First-principles data

With HSE06 ΔSCF on r²SCAN geometries, we obtain for an O atom (neighbours Ga at 1.92 Å (which has 4 O), Zn at 1.94 Å (4 O), Ga at 1.98 Å (5 O), In at 2.63 Å (5 O); 3.35 Å from the defect) at an O vacancy (charge 0; the missing O was bonded to 2 In and 1 Ga; nearest metals Ga at 1.4 Å, In at 1.8 Å, In at 2.3 Å, Zn at 2.7 Å and Zn at 3.4 Å) in non-crystalline In–Ga–Zn oxide with [In]:[Ga]:[Zn] = 4:2:3 (remark: not checked against measurements; a learned potential made the glass) a core-level O 1s binding-energy shift (relative to its element's mean in the defect-free film) of -0.17 eV. Calculations on an O atom (bonded to 2 H, and to Ru of the surface) of intact adsorbed H2O on bare Ru(0001) (coverage 0.99 per nm²) with r²SCAN ΔSCF on r²SCAN+rVV10 geometries (remark: not checked against measurements) yield a core-level O 1s binding-energy shift (relative to O bonded to 2 H in gaseous H2O, after adding the adsorbate-free surface's work function) of -1.63 eV, an initial-state part of the O 1s shift (relative to O bonded to 2 H in gaseous H2O, after adding the adsorbate-free surface's work function) of 2.43 eV and a final-state (screening) part of the O 1s shift (relative to O bonded to 2 H in gaseous H2O, after adding the adsorbate-free surface's work function) of -4.06 eV. With HSE06 ΔSCF on r²SCAN+rVV10 geometries, we obtain for an O atom (in ClMoO2; bonded to Mo) of reacted MoO2Cl2 (split into ClMoO2 (on Ga and O) and Cl (on Zn)) on bare amorphous InGaZnO4 (coverage 0.86 per nm²) (remark: not checked against measurements; one small patch, and a learned potential made the glass; other products may be lower; less sure, as electrons probably drifted into a level that the hole pulls down) a core-level O 1s binding-energy shift (relative to O bonded to Mo in gaseous MoO2Cl2) of -0.45 eV. With HSE06 ΔSCF on r²SCAN+rVV10 geometries, we obtain for an O atom (bonded to C, and to Si of the surface) of intact adsorbed CF3COOH on dried amorphous SiO2, with strained, exposed Si and 1.4 free OH per nm² (coverage 0.69 per nm²) (remark: not checked against measurements; one small patch, and a learned potential made the glass; the surface is metastable, as it has a lower form; at best metastable, as a reacted form is lower) a core-level O 1s binding-energy shift (relative to O bonded to C in gaseous CF3COOH) of 1.01 eV. With HSE06 ΔSCF on r²SCAN geometries, we obtain for the V_N–B_Si center in sinoite (Si2N2O) (charge 0, atom: O with 1 B at 1.38 Å and 1 Si at 1.65 Å, 1.4 Å from the defect) (remark: such values missed their lab check) a core-level O 1s binding-energy shift (relative to the perfect crystal) of 0.29 eV. Calculations on an O atom (neighbours Ga at 1.87 Å (which has 4 O), In at 2.15 Å (5 O), In at 2.17 Å (5 O); 2.83 Å from the defect) at an O vacancy holding one H (charge +1; as H on metal; the missing O was bonded to 1 In, 1 Ga and 2 Zn; nearest metals Zn at 2.0 Å, Zn at 2.0 Å, In at 2.5 Å, Ga at 2.9 Å and Ga at 3.2 Å) in non-crystalline In–Ga–Zn oxide with [In]:[Ga]:[Zn] = 3:1:2 with LAK ΔSCF on r²SCAN geometries (remark: not checked against measurements; a learned potential made the glass; without the cell's charged background, about 0.2 eV higher per unit of positive charge) yield a core-level O 1s binding-energy shift (relative to its element's mean in the defect-free film) of 0.35 eV. With HSE06 ΔSCF, we obtain for an O atom (bonded to 1 Al at 1.83 Å and 2 Hf at 2.09 to 2.13 Å; 2.8 Å from the defect's centre; 1.7 Å into the amorphous HfO2 from the interface) at an O vacancy (charge 0; 3.1 Å into the amorphous HfO2 from the interface) in a stack of non-crystalline HfO2 layer over a non-crystalline Al2O3 underlayer (remark: atoms' shifts narrowly missed their lab check; one small model of the interface) a core-level O 1s binding-energy shift (relative to the same atom without the defect) of 0.08 eV. Calculations on an O atom (bonded to 2 In at 2.09 to 2.10 Å and 1 Hf at 2.16 Å; 4.0 Å from the defect's centre; 1.4 Å into the amorphous In2O3 from the interface) at an O vacancy with added 2 F (charge 0; 0.8 Å into the amorphous In2O3 from the interface) in a stack of non-crystalline HfO2 layer over a non-crystalline In2O3 underlayer with r²SCAN ΔSCF on HSE06 geometries (remark: atoms' shifts narrowly missed their lab check; one small model of the interface) yield a core-level O 1s binding-energy shift (relative to the mean line inside the amorphous In2O3 without the defect) of -0.04 eV. Calculations on an O atom (bonded to H and O; donating an H bond to N) of intact adsorbed H2O2 on bare AlN (10-10) substrate (surface coverage 1.08 nm⁻²) with HSE06 ΔSCF on r²SCAN+rVV10 geometries (remark: not checked against measurements; at best metastable, as a reacted form is lower; less sure, as electrons probably drifted into a level that the hole pulls down) yield a core-level O 1s binding-energy shift (relative to O bonded to H and O in gaseous H2O2) of -3.25 eV. Calculations on an O atom (neighbours In at 2.03 Å (which has 4 O), Zn at 2.13 Å (4 O), Zn at 2.13 Å (4 O), In at 2.44 Å (6 O); 2.6 Å from the defect) at an O vacancy holding one H (charge +1; as H on metal; the missing O was bonded to 3 In and 1 Zn; nearest metals Zn at 1.9 Å, In at 2.2 Å, In at 2.3 Å, In at 2.7 Å and Zn at 3.6 Å) in non-crystalline In–Ga–Zn oxide with [In]:[Ga]:[Zn] = 1:1:2 with LAK ΔSCF on r²SCAN geometries (remark: not checked against measurements; a learned potential made the glass; includes a lasting rearrangement of the glass; without the cell's charged background, about 0.2 eV higher per unit of positive charge) yield a core-level O 1s binding-energy shift (relative to its element's mean in the defect-free film) of 0.27 eV. Calculations on an O atom (bonded to 3 Zr at 2.06 to 2.12 Å; 4.9 Å from the defect's centre; 4.0 Å into the amorphous ZrO2 from the interface) at an O vacancy (charge 0; 0.3 Å into the amorphous Al2O3 from the interface) in a stack of non-crystalline ZrO2 layer over a non-crystalline Al2O3 underlayer with r²SCAN ΔSCF on HSE06 geometries (remark: atoms' shifts narrowly missed their lab check; one small model of the interface) yield a core-level O 1s binding-energy shift (relative to the mean line inside the amorphous ZrO2 without the defect) of -0.22 eV. Calculations on an O atom (bonded to H and C; donating an H bond to O) of intact adsorbed EtCOOH on half-monolayer (2×1) phase of O in triply coordinated sites on Mo(110) (surface coverage 0.89 nm⁻²) with RPBE ΔSCF on r²SCAN+rVV10 geometries (remark: not checked against measurements) yield a core-level O 1s binding-energy shift (relative to O bonded to H and C in gaseous EtCOOH, after adding the adsorbate-free surface's work function) of -1.67 eV. With HSE06 ΔSCF on r²SCAN geometries, we obtain for N on O's site in bixbyite In2O3 (space group Ia-3) (charge -1, atom: O with 4 In at 2.14 to 2.30 Å, 2.9 Å from the defect) (remark: such values missed their lab check) a core-level O 1s binding-energy shift (relative to the perfect crystal) of -0.67 eV. With r²SCAN ΔSCF, we obtain for an O atom (of a hydroxyl; neighbours Zn at 1.98 Å (which has 4 O), Ga at 2.08 Å (5 O), In at 2.21 Å (5 O); H at 1.016 Å; 1.02 Å from the defect) at interstitial H (charge -1; as a hydroxyl; nearest metals Zn at 2.2 Å, Ga at 2.5 Å, Ga at 2.7 Å, In at 2.8 Å and Ga at 3.0 Å) in non-crystalline In–Ga–Zn oxide with [In]:[Ga]:[Zn] = 1:3:2 (remark: a learned potential made the glass; it may ionize in a larger cell; metals trap two of the electrons, and in HSE06 such forms are almost never as stable as charge +1; includes a lasting rearrangement of the glass; without the cell's charged background, about 0.2 eV higher per unit of positive charge) a core-level O 1s binding-energy shift (relative to its element's mean in the defect-free film) of 0.45 eV. Calculations on an O atom (bonded to 2 Si at 1.62 to 1.64 Å with an angle of 132°; 3.9 Å from the defect's centre; 1.7 Å into the Si from the interface) at a regular Si-Si bond with added H (charge -1; 0.5 Å into the Si from the interface) in a stack of SiO2-covered Si(001) (model #3) with r²SCAN ΔSCF on HSE06 geometries (remark: atoms' shifts narrowly missed their lab check; one small model of the interface; the passivant doesn't stay bonded at the defect; the named bond stays whole, and another breaks) yield a core-level O 1s binding-energy shift (relative to the same atom without the defect) of -0.29 eV. Calculations on an O atom (bonded to 2 Zr at 2.02 to 2.04 Å and 1 W at 2.17 Å; 2.7 Å from the defect's centre; 2.1 Å into the orthorhombic Hf0.5Zr0.5O2 from the electrode's outer plane that the polarization points towards) at Cl on O's site (1.5 Å into the orthorhombic Hf0.5Zr0.5O2 from the electrode's outer plane that the polarization points towards) in a stack of orthorhombic Hf0.5Zr0.5O2 between W(001) electrodes with 6.0 more O per nm² with LAK ΔSCF on r²SCAN geometries (remark: atoms' shifts narrowly missed their lab check; one small model of the interface; the stack has a lower, rebuilt form; includes a wider rearrangement of the stack; the shift's zero is unsure by a few tenths of an eV) yield a core-level O 1s binding-energy shift (relative to the mean line 3 to 5.5 Å from the metal in the orthorhombic Hf0.5Zr0.5O2 without the defect) of -0.33 eV.